Calculated properties

r²SCAN+rVV10 run on rocksalt indium monoantimonide (Fm-3m) finished: crystal density = 7.08 g/cc, energy relative to competing phases = 145 meV per atom, E_coh per atom = 2.78 eV/atom, electronic DOS g(EF) = 0.59 per eV per atom [expt.: InSb (F-43m): density = 5.789 g/cm³ (single crystal, 293 K), cohesive energy = 2.71 eV per atom]